First-principles data

Within HSE06, a (100)-oriented surface of BaCuSnSb (space group Cmcm, orthorhombic) (11.8 Å thick) is found to have a work function of 3.33 eV.
The (10-10) surface of SrCu3Si2 (space group P63/mmc) (10.4 Å film) was studied in HISS, where its work function equals 3.91 eV.
Within HSE06, a (0001)-oriented surface of MnPt₃ (space group P6₃/mmc, hexagonal) (4.5 Å thick) is found to have a work function of 5.09 eV.
The (101) surface of CoNi4 (space group I4/m) (8.8 Å film) was studied in r²SCAN, where its work function equals 4.41 eV.
Within HSE06, a (110)-oriented surface of ZrSi2-type HfGe₂ (11.0 Å thick) is found to have a work function of 3.28 eV.
A thin (001)-oriented layer of Y₃Cu₂Zn₄ (ca. 8 Å thick, in the ordered crystal's own setting) was studied in LDA, where its work function equals 3.83 eV.
Within HSEsol, a (101)-oriented surface of Ru₂IrSi₃ (space group P4/mmm, tetragonal) (5.6 Å thick) is found to have a work function of 4.49 eV.
The (10-11) surface of RuNi2Cu2 (space group R-3m) (8.8 Å film) was studied in vdW-DF3-opt1, where its work function equals 4.97 eV.
Within r²SCAN, a (100)-oriented surface of ZrRuPdGa (space group I4̄m2, tetragonal) (6.3 Å thick) is found to have a work function of 4.08 eV.
Within WC, a (110)-oriented surface of Sc₂HfGa (space group P4/mmm, tetragonal) (9.0 Å thick) is found to have a work function of 3.70 eV.
Within r²SCAN, a thin (001)-oriented layer of ScZrBi (ca. 8 Å thick, in the ordered crystal's own setting) is found to have a work function of 2.75 eV.
Within v2-sregTM, a (111)-oriented surface of Mg₃Ga (space group Pm3̄m, cubic) (12.4 Å thick) is found to have a work function of 3.80 eV.
Within HSE06, a (001)-oriented surface of MnSb₂ (space group Pa3̄, cubic) (9.7 Å thick) (remark: doubtful) is found to have a work function of 4.37 eV.
A (112̄0)-oriented surface of Hf₄AuGeN₂ (space group P6̄m2, hexagonal) (8.0 Å thick) was studied in r2SCAN+SOC, where its work function equals 3.57 eV.
A (110)-oriented surface of TiTa₂Te₄ (space group C2/m, monoclinic) (3.5 Å thick) was studied in PBEsol+SOC, where its work function equals 4.26 eV.
Within r²SCAN, a (110)-oriented surface of Pd₅Ag₃ (space group Fmmm, orthorhombic) (6.8 Å thick) is found to have a work function of 4.94 eV.
Within LDA, a (001)-oriented surface of TiSiGe (space group P2/c, monoclinic) (6.3 Å thick) is found to have a work function of 4.81 eV.
Within HSE06, the (10-10) surface of Zr6GaBi2 (space group P-62m) (13.3 Å film) is found to have a work function of 3.48 eV.
Within LDA, a (100)-oriented surface of Ba₂Sr₆Ca (space group C2/m, monoclinic) (18.7 Å thick) is found to have a work function of 0.93 eV.
Within r²SCAN, a (100)-oriented surface of Cu₂GeSeTe₂ (space group Imm2, orthorhombic) (8.5 Å thick) is found to have a work function of 5.05 eV.
The (001) surface of Ti3VO8 (space group Immm) (9.7 Å film) was studied in r²SCAN, where its work function equals 5.42 eV.
Within r²SCAN, the (11-20) surface of BaRh2Zn (space group R3m) (4.4 Å film) (remark: doubtful) is found to have a work function of 3.70 eV.
The (001) surface of EuNiSi2 (space group Cmcm) (4.0 Å film) was studied in PBEsol (remark: not the ground state), where its work function equals 3.71 eV.
Within HSEsol+SOC, a (110)-oriented surface of ordered Ta₀.₅Nb₀.₅Mo (space group P4/mmm, tetragonal) (4.5 Å thick) is found to have a work function of 4.63 eV.
A (100)-oriented surface of SrAu₂ZnSn (space group I4̄m2, tetragonal) (11.0 Å thick) was studied in PBEsol, where its work function equals 3.88 eV.
Within MS-PBEl, a (110)-oriented surface of PtPd₄ (space group I4/m, tetragonal) (13.0 Å thick) is found to have a work function of 4.61 eV.
Within MS1, the (100) surface of SrLa7 (space group Immm) (9.2 Å film) is found to have a work function of 2.67 eV.
A (101)-oriented surface of Ga₈Sn (space group I4/mmm, tetragonal) (8.0 Å thick) was studied in rVV10, where its work function equals 4.29 eV.
Within PBEsol, a (101)-oriented surface of Ca₄SnP (space group P4/mmm, tetragonal) (4.1 Å thick) is found to have a work function of 2.24 eV.
Within HSE12s+SOC, a (110)-oriented surface of MgPt₂Al (space group P4/mmm, tetragonal) (10.2 Å thick) is found to have a work function of 4.51 eV.
Within r2SCAN+SOC, a (010)-oriented surface of CaCu₂GaGe (space group Imm2, orthorhombic) (12.2 Å thick) is found to have a work function of 3.70 eV.
A (101)-oriented surface of Sc₅PdGa₄ (space group P4/mmm, tetragonal) (13.0 Å thick) was studied in PBEsol, where its work function equals 3.67 eV.